When interstitial oxygen near the interface between amorphous SiO2 and amorphous InGaZnO4 in model 2 (site in a-InGaZnO4 at 5.2 Å from interface no. 2, bound to 1 O in the +2 state and to 1 Si plus 2 Zn in the -2 state) is calculated with r²SCAN (remark: one site in one model; shallow levels aren't counted; the defect moves or rebonds away from this site; its depth differs with its charge), the equilibrium charge state for EF = E_VBM of a-InGaZnO4 is 1 e and the charge state of lowest formation energy at the conduction band minimum of amorphous InGaZnO4 is -2 e.